Calculated properties

CoHfScZn (space group P4mm, tetragonal), Zr dopant on a Hf site (Zr(Hf)), doped with 25% zirconium
functional: rev-vdW-DF2
remark: doubtful
net spin moment of the cell: 1.035 μB
largest spin moment on one atom: 0.307 μB

angelellite (As2Fe4O11), neutral O vacancy (V(O)) (site 2 of 6), 34-atom simulation cell
functional: DFT-PBEsol
remark: not the ground state; doubtful: the moment doesn't fit the electron count, so bands are partly filled on this k-mesh
density of states within about 0.4 eV of the Fermi level: 0.477 states/eV per atom
spin polarisation near the Fermi level: -42.45 %
net spin moment of the cell: 35.52 μB
largest spin moment on one atom: 3.778 μB

(100)-oriented Al2B2CoMn2 surface (space group Cmmm, orthorhombic), film thickness 7.1 Å
functional: r2SCAN+rVV10
work function: 4.43 eV

Ga8As7Sb (space group Pm), Si substituting for Ga (site 3 of 8), 1 in 16
functional: DFT-r2SCAN
lattice constant a: 9.579 Å
lattice constant b: 4.092 Å
lattice constant c: 9.587 Å
mean distance from the doped site to its 4 nearest neighbours: 2.398 Å
change in volume per atom: 0.015 %